## Sc4N2Se3 [C2/m, No. 12], O_N center, 1 in every 6 substituted
HSE06 results
substitution energy: -2.7 eV

## FeNa2Br4 [Cmmm, No. 65]
LDA results
largest spin moment on one atom: 3.547 μB

## MoRb2O2S2 [C2/c, No. 15], (001) face, 4.2 Å slab
MGGAC results
electron affinity: 2.7 eV

## CaSrSi4 [P-3m1, No. 164], (11-20) face, 7.8 Å slab
PBEsol results
surface energy: 0.8 J/m²

## YMg6Ca2 [P6/mmm, No. 191]
HSE06 results
remark: doubtful
density of states within about 0.2 eV of the Fermi level: 0.627 states/eV per atom

## InSn [I41/amd], (110) surface, 6.9 Å film
LDA results
work function: 4.2 eV

## Al2CuZr [P4/mmm, No. 123], neutral Zr_Cu center, 32-atom supercell, elemental reference states
PET-OMAD-S (machine-learned potential) results
formation energy: 0.6 eV

## Ni2NbHfSi4 [P4mm, No. 99]
HSE03 results
calculated band gap: 0.0 eV

## Bi4U3Y [Pm-3m, No. 221]
LDA results
net magnetic moment: 1.0 μB per atom

## Cd8S5SeTe2 [Pmm2], Mn substituting for Cd (site 1 of 6), 1 in 16
MACE-MPA-0 (machine-learned potential) results
substitution energy: 0.3 eV

## Sn2Zn2La3 [Immm, No. 71], neutral v_Sn center, 35-atom supercell, elemental reference states
HSE06 results
remark: doubtful: it includes the strain energy of another functional's geometry
formation energy: 3.2 eV

## PtNb2Te6 [C2/m], sheet, 1 layer
rVV10 results
cleavage energy: 0.5 J/m²

## GaCuTeS [Cc, No. 9]
MACE-MPA-0+D3(BJ) (machine-learned potential) results
shear modulus (Hill average): 23.62 GPa
Young's modulus (Hill average): 63.08 GPa
highest zone-centre vibration of the computed cell: 307.6 cm⁻¹
energy of mixing from CuGaTe2 and CuGaS2 in the I-42d structure: 41.43 meV/atom
Poisson's ratio (Hill average): 0.336
longitudinal speed of sound in a polycrystal: 4.196 km/s

## AlGaPSb [P-4m2, No. 115], S_P center (next to 4 Al), 1 in every 8 substituted
PBEsol results
calculated gap between filled and empty levels: 0.000 eV

## Ca2Pt4ZnSn3 [P-4m2], neutral Pt vacancy (site 2 of 3), 30-atom cell
HSE06 results
density of states within about 0.4 eV of the Fermi level: 0.384 states/eV per atom

## Au4GeBi2 [P21/m, No. 11], (110) face, 9.0 Å slab
mTASK results
density of states within about 0.2 eV of the Fermi level: 0.261 states/eV per atom

## LiAlO2 (lithium aluminate) [I41/amd, No. 141], Cd_Al center, 1 in every 10 substituted
mBJ results
net spin moment of the cell: 1 μB
largest spin moment on one atom: 0.297 μB

## Mg6PtAg2 [P-3m1], (10-10) surface, 16.2 Å film
r2SCAN results
mean distance to the nearest neighbour: 2.727 Å
shortest distance between two atoms: 2.616 Å

## Al2Sr3Ge4 [C2/m, No. 12], (110) face, 7.9 Å slab
HSE06 results
ionization potential: 3.0 eV

## CrPt5 [Cmmm], (010) surface, 17.5 Å film
HSE06 results
density of states within about 0.2 eV of the Fermi level: 0.628 states/eV per atom
spin polarisation near the Fermi level: 21.82 %
largest spin moment on one atom: 3.376 μB

## Cs2NH5 [Cm, No. 8], neutral v_H center (site 1 of 4), 32-atom supercell, elemental reference states
mBEEF results
remark: doubtful: it includes the strain energy of another functional's geometry
formation energy: 1.0 eV

## Y4Ni3Ga [Pmm2]
HSEsol results
density of states within about 0.4 eV of the Fermi level: 0.597 states/eV per atom

## A-type yttrium oxide [P-3m1, No. 164]
r2SCAN results
calculated band gap: 4.7 eV
experiment: Y2O3 (cubic, Ia-3): band gap 5.6 eV

## GaInLa2 [P4/mmm, No. 123], Cu_Ga center, 1 in every 8 substituted
PBEsol results
density of states within about 0.4 eV of the Fermi level: 0.759 states/eV per atom

## Pd6Au5Ag [P2/m], (001) surface, 6.9 Å film
PBEsol results
surface energy: 1.3 J/m²

## Fe2Ti4As3 [Amm2, No. 38], (010) face, 5.5 Å slab
r2SCAN results
remark: doubtful
mean distance to the nearest neighbour: 2.516 Å
distance between the film's outermost nuclei: 4.332 Å
shortest distance between two atoms: 2.454 Å

## Te (tellurium) [Pm-3m, No. 221], In_Te center, 1 in every 64 substituted
r2SCAN results
remark: doubtful: the k-mesh, or the interpolation on it, may be too coarse
mean distance from the doped site to its 6 nearest neighbours: 3.036 Å

## Rh3RuHf4 [I4/mmm, No. 139], (100) face, 9.0 Å slab
HISS results
density of states within about 0.2 eV of the Fermi level: 0.416 states/eV per atom

## Cu11CdAs4S12Se4 [Cm, No. 8]
r²SCAN+SOC results
density of states within about 0.4 eV of the Fermi level: 0.256 states/eV per atom

## AlIn2Sb3 [P1, No. 1]
PBEsol results
lattice constant a: 4.313 Å
lattice constant b: 4.317 Å
lattice constant c: 8.484 Å

## SrCuF4 [I4/mcm], neutral Cu vacancy, 24-atom cell
r²SCAN+rVV10 results
calculated widest gap near the Fermi level: 3.248 eV
calculated gap between filled and empty levels: 0.149 eV

## Nb2TaGe2 [P4/mbm, No. 127], (100) face, 10.2 Å slab
rev-vdW-DF2 results
remark: doubtful: it includes the strain energy of another functional's geometry
surface energy: 2.2 J/m²